DFT results

Compound, Space group, System, Method, Result
In2PN, P3m1, -, LDA, calculated HOMO-LUMO gap 0.000 eV
Fe3Ga, -, "thin film exposing the (111) face, slab thickness of about 8 Å", r²SCAN+rVV10, DOS within ~0.2 eV of EF 0.684 states/eV per atom; spin polarization near the Fermi level -55.69 %; largest local magnetic moment (spin contribution) 2.853 μ_B